First-principles data

| Compound | Case | Functional | Remark | Result |
|---|---|---|---|---|
| model native CuO_x surface (Cu2O(100), 5.6 bridge-bonded OH per nm²) relative to a model SiOCH surface (methylated amorphous SiO2, 2.8 Si-CH3 and 1.4 OH per nm²) | initial uptake of bis(ethylcyclopentadienyl)ruthenium after the inhibitor butylphosphonic acid (100 Pa; a full layer wherever it stays), precursor partial pressure 10 Pa | transition-state theory on rev-vdW-DF2//r2SCAN+rVV10 (no better than guessing on published processes) | this method missed its lab check on sticking probabilities; first steps on ideal surfaces, not a film's selectivity; one patch of a glass that a learned potential made; the slab may have a lower form; this approach missed its lab check on selectivity; uptake on oxidised Cu is rough | orders of magnitude in uptake-rate ratio, oxidized Cu over SiOCH, at 150 °C -80.5; orders of magnitude in uptake-rate ratio, oxidized Cu over SiOCH, at 250 °C -65.2; orders of magnitude in uptake-rate ratio, oxidized Cu over SiOCH, at 350 °C -54.6 |
| α-cristobalite SiO2 (101) with silanol number αOH = 4.9 nm⁻² (single silanols) | Hf atom (in C8H13HfO; bonded to O and 6 C, and to O of the surface) of the adsorbed product of the step O-H* + Hf(MeCp)2Me(OMe) → O-Hf(MeCp)Me(OMe)* + MeCpH, θ = 0.61 nm⁻² | r2SCAN ΔSCF on r2SCAN+rVV10 geometries | not checked against measurements; the product may have lower forms; less sure for a transition metal in a compound | core-level Hf 4f7/2 binding-energy shift (relative to Hf bonded to O and 11 C in gaseous Hf(MeCp)2Me(OMe)) 0.70 eV; initial-state part of the Hf 4f7/2 shift (relative to Hf bonded to O and 11 C in gaseous Hf(MeCp)2Me(OMe)) 0.92 eV; final-state (screening) part of the Hf 4f7/2 shift (relative to Hf bonded to O and 11 C in gaseous Hf(MeCp)2Me(OMe)) -0.22 eV |
| gaseous FNO⁺ | doublet, in loosely held pieces, cation of: nitrosyl fluoride | ωB97X-D3(BJ) | - | zero-point vibrational energy (ZPVE) 0.172 eV |
| formation of the [Cr(OH)4(H2O)2]⁻ anion by H⁺ release from aqueous [Cr(OH)3(H2O)3] | - | PBE0-D3(BJ)/SMD//B3LYP-D4 with no outer waters and a literature proton hydration energy | the same calculation in ωB97M-V/SMD missed its lab check; the method's mean absolute error on like measurements is 4.1 log units | ionisation constant pKa at 25 °C 13.0 |
| gas-phase dissociation VCp⁻ → V⁻ + Cp | - | ωB97M-V//ωB97X-D3(BJ) | not checked against measurements; unsure, as CCSD(T) disagrees; a ground state's spin is unsure | ΔE_diss(0 K) 3.33 eV |
| gas-phase DEA channel ZrF4(AsH3) + e⁻ → ZrF4⁻ + AsH3 | - | ωB97M-V//ωB97X-D3(BJ) | not checked against measurements | thermochemical onset at 0 K -0.27 eV |
| aqueous Si-N bond scission in SiF3-NHSi(OH)3 (a cluster representing silicon nitride) by HF in the presence of H3O⁺ | associative reaction path, 1 M etchant as a preformed complex, 3 added explicit waters | ωB97M-V/C-PCM//B3LYP-D4 | this method missed its lab check | Gibbs free energy of the third intermediate (adduct) relative to the separated reactants at 25 °C -17.2 kJ/mol; relative Gibbs free energy of transition state 4 at 25 °C (Si–N bond cleavage and H transfer, separated reactants = 0) 13.9 kJ/mol; relative Gibbs energy of the post-reaction complex (25 °C, separated reactants as zero) -46.9 kJ/mol |
| gas-phase dissociative ionization e⁻ + MoO(OMe)2 → MoO(OMe) + OCH3⁺ (rearranged) + 2 e⁻ | - | CCSD(T)//ωB97X-D3(BJ) | not checked against measurements; some of this molecule's thresholds have a large triples correction; a ground state's spin is unsure | thermochemical onset at 0 K 11.15 eV |